Computed values

We ran r²SCAN+rVV10 on C10H16Cl6 (C2/c) and found that its mean Bader charge on carbon atoms is 0.08 e, its mean Bader charge on hydrogen atoms is 0.07 e and its mean Bader charge on chlorine atoms is -0.31 e.
We ran r2SCAN meta-GGA on IrAsS (Pmn21) and found that its mean Bader charge on iridium atoms is 0.11 e, its mean Bader charge on arsenic atoms is 0.39 e and its mean Bader charge on sulfur atoms is -0.50 e.
When CdHg<sub>2</sub>CaF<sub>8</sub> (#119) is calculated with r2SCAN meta-GGA, the mean Bader charge on calcium atoms is 1.70 e, the mean Bader charge on mercury atoms is 1.37 e, the mean Bader charge on cadmium atoms is 1.54 e and the mean Bader charge on fluorine atoms is -0.75 e.
When SnGe<sub>2</sub>F<sub>6</sub> (#15) is calculated with r²SCAN+rVV10, the mean Bader charge on tin atoms is 1.66 e, the mean Bader charge on germanium atoms is 1.50 e and the mean Bader charge on fluorine atoms is -0.78 e.